With DD-PBE0 on HSE06 geometries, we obtain for V_Zn in ZnO (charge +1, spin 3/2, about C3v symmetry, nucleus: Zn with 4 O at 1.91 to 2.00 Å, 3.29 Å from the atom with the most spin, mean of 3 alike) (remark: the isotropic part lacks core polarization) an isotropic ⁶⁷Zn hyperfine coupling a of -1.89 MHz and an axial ⁶⁷Zn hyperfine coupling b (A∥ = a + 2b) of -0.18 MHz. With DD-PBE0 on HSE06 geometries, we obtain for S_O in InGaZnO4 in P2/m, No. 10 (Ga and Zn ordered in rows, charge +1, spin 1/2, on the O site with 2 Ga and 2 Zn at a mean 2.03 Å, about Cs symmetry, nucleus: Zn with 4 O at 1.91 to 2.02 Å and 1 S at 2.46 Å, 2.46 Å from the atom with the most spin) (remark: this charge is never the stable one; the isotropic part lacks core polarization) an isotropic ⁶⁷Zn hyperfine coupling a of -32.6 MHz and an axial ⁶⁷Zn hyperfine coupling b (A∥ = a + 2b) of 5.68 MHz.